When TaSiC2 in P63mc (+4.5% uniaxial strain along [1-100]) is calculated with MACE-MPA-0 (machine-learned potential), the strain-induced change in total energy is 14.16 meV/atom and the σ_uniaxial (tensile > 0) is 8.208 GPa.

We ran PBE+D3(BJ) on WMoSe3Te in P3m1, #156 (-1.5% uniaxial strain along [1-100]) and found that its strain-induced change in total energy is 2.659 meV/atom and its σ_uniaxial (tensile > 0) is -2.683 GPa.

When Hf3CN2 in P-3m1, #164 (+0.8% biaxial strain in the (0001) plane) is calculated with PET-MAD-S 1.6 (machine-learned potential), the strain-induced change in total energy is 1.939 meV/atom and the ⟨σ_∥⟩ (tension positive) is 3.244 GPa.

We ran PBEsol on α-CsCl in Pm-3m, #221 (+0.5% biaxial strain in the (111) plane) and found that its strain-induced change in total energy is 0.168 meV/atom and its ⟨σ_∥⟩ (tension positive) is 0.162 GPa.

We ran r2SCAN on AlGaNP in Pm, #6 (+0.75% shear strain between [001] and [100]) and found that its strain-induced change in total energy is 0.158 meV/atom and its shear stress τ is 0.435 GPa.

When K2SnCl6 in P21/c (+2.4% biaxial strain in the (010) plane, other dimensions held) is calculated with PBEsol, the strain-induced change in total energy is 1.685 meV/atom and the ⟨σ_∥⟩ (tension positive) is 0.489 GPa.

We ran rev-vdW-DF2 on W2Mo2SeTe7 in P3m1 (+2% biaxial strain in the (0001) plane) (remark: doubtful) and found that its strain-induced change in total energy is 9.081 meV/atom.

When TiCoCu2 in P4mm (+0.5% biaxial strain in the (001) plane) is calculated with LDA (remark: doubtful: it includes the strain energy of another functional's geometry), the strain-induced change in total energy is 2.845 meV/atom.

When lithium niobium oxide (LiNbO2) in P63/mmc, #194 (+2% biaxial strain in the (11-20) plane, other dimensions held) is calculated with PET-MAD-S 1.6 (machine-learned potential), the strain-induced change in total energy is 7.387 meV/atom and the ⟨σ_∥⟩ (tension positive) is 5.910 GPa.

We ran PBEsol on Cd2Hg2SeSTe2 in Pmm2, #25 (-1.5% biaxial strain in the (010) plane) and found that its strain-induced change in total energy is 3.325 meV/atom and its ⟨σ_∥⟩ (tension positive) is -1.110 GPa.

We ran PBEsol on B2 RbCl (+3% biaxial strain in the (111) plane) and found that its strain-induced change in total energy is 4.934 meV/atom and its ⟨σ_∥⟩ (tension positive) is 0.869 GPa.

When KSrCO3F in P-6m2, #187 (+1.5% uniaxial strain along [0001]) is calculated with LDA, the strain-induced change in total energy is 1.352 meV/atom and the σ_uniaxial (tensile > 0) is 1.883 GPa.

When SnSi5C6 in P3m1, #156 (-1% uniaxial strain along [0001]) is calculated with GFN1-xTB (tight binding), the strain-induced change in total energy is 1.422 meV/atom and the σ_uniaxial (tensile > 0) is -3.994 GPa.

When 3R-CuInO2 (-1% biaxial strain in the (0001) plane) is calculated with PBE, the strain-induced change in total energy is 2.160 meV/atom.

When NaPd3 in I4/mmm (+3% biaxial strain in the (001) plane) is calculated with PET-OMat-S (machine-learned potential), the strain-induced change in total energy is 7.895 meV/atom and the ⟨σ_∥⟩ (tension positive) is 2.402 GPa.

We ran PET-OMat-S (machine-learned potential) on magnesium zinc oxide (MgZn3O4) in P3m1, #156 (+1% biaxial strain in the (0001) plane) and found that its strain-induced change in total energy is 1.557 meV/atom and its ⟨σ_∥⟩ (tension positive) is 2.040 GPa.

We ran GFN1-xTB (tight binding) on niobium tungsten molybdenum sulfide (NbWMo2S8) in P3m1, #156 (+0.75% biaxial strain in the (0001) plane) and found that its strain-induced change in total energy is 1.234 meV/atom and its ⟨σ_∥⟩ (tension positive) is 1.410 GPa.

We ran PBE on NbP in I41md (+2.25% biaxial strain in the (001) plane, other dimensions held) and found that its strain-induced change in total energy is 22.55 meV/atom and its ⟨σ_∥⟩ (tension positive) is 9.450 GPa.

We ran AM05 on GeSi3O8 in P3 (-2.4% biaxial strain in the (0001) plane) and found that its strain-induced change in total energy is 4.604 meV/atom and its ⟨σ_∥⟩ (tension positive) is -2.098 GPa.

When Ba2PCl in R-3m (+1.5% uniaxial strain along [1-100]) is calculated with LDA, the strain-induced change in total energy is 1.021 meV/atom and the σ_uniaxial (tensile > 0) is 0.708 GPa.

We ran SevenNet-0 (machine-learned potential) on Hf4CN2 in Cmme (+1.6% biaxial strain in the (001) plane) and found that its strain-induced change in total energy is 6.504 meV/atom and its ⟨σ_∥⟩ (tension positive) is 4.616 GPa.

When Cs2FeCdC6N6 in Fm-3m, #225 (+1.2% biaxial strain in the (001) plane) is calculated with SevenNet-0 (machine-learned potential), the strain-induced change in total energy is 1.041 meV/atom and the ⟨σ_∥⟩ (tension positive) is 0.698 GPa.

When indium gallium phosphide (In2Ga5P7) in R3m, #160 (-0.75% biaxial strain in the (0001) plane) is calculated with PET-OMat-S (machine-learned potential), the strain-induced change in total energy is 1.254 meV/atom and the ⟨σ_∥⟩ (tension positive) is -1.201 GPa.

We ran MACE-MPA-0 (machine-learned potential) on a 2D sheet of Cr2F3Cl3 (+1.6% uniaxial strain in its plane, at right angles to a shortest lattice vector) and found that its strain-induced change in total energy is 1.221 meV/atom and its in-plane uniaxial stress (+ tensile, − compressive) is 0.668 N/m.

When Sn2GeSi in P-4m2, #115 (+1% biaxial strain in the (001) plane, other dimensions held) is calculated with MACE-MPA-0 (machine-learned potential), the strain-induced change in total energy is 2.233 meV/atom and the ⟨σ_∥⟩ (tension positive) is 1.241 GPa.

When Ta5P6 in P63/mcm (+0.75% biaxial strain in the (10-10) plane) is calculated with MACE-MPA-0 (machine-learned potential), the strain-induced change in total energy is 1.286 meV/atom and the ⟨σ_∥⟩ (tension positive) is 1.671 GPa.

When HfVRe in Imma (+3% shear strain between [001] and [100]) is calculated with PET-MAD-S 1.6 (machine-learned potential), the strain-induced change in total energy is 2.863 meV/atom and the shear stress τ is 1.889 GPa.

When intermetallic TaNbMo2Co8 in P3m1, #156 (+2% uniaxial strain along [1-100], other dimensions held) is calculated with r2SCAN (remark: doubtful), the strain-induced change in total energy is 4.892 meV/atom and the σ_uniaxial (tensile > 0) is 5.992 GPa.

When cubic perovskite CsCdF3 in Pm-3m, #221 (+1% biaxial strain in the (001) plane) is calculated with PBEsol, the strain-induced change in total energy is 0.987 meV/atom and the ⟨σ_∥⟩ (tension positive) is 1.186 GPa.

When tungsten molybdenum oxide (W3MoO12) in Cmmm, #65 (+4.5% shear strain between [001] and [100]) is calculated with PET-OMat-S (machine-learned potential), the strain-induced change in total energy is 6.504 meV/atom and the shear stress τ is 3.075 GPa.

When wurtzite CdO (+1% biaxial strain in the (11-20) plane) is calculated with PET-OMat-S (machine-learned potential), the strain-induced change in total energy is 1.054 meV/atom and the ⟨σ_∥⟩ (tension positive) is 1.016 GPa.

We ran PBE on hafnium zirconium titanium oxide (HfZr2TiO8) in Pm, #6 (+3.6% shear strain between [010] and [100]) and found that its strain-induced change in total energy is 1.054 meV/atom and its shear stress τ is 1.683 GPa.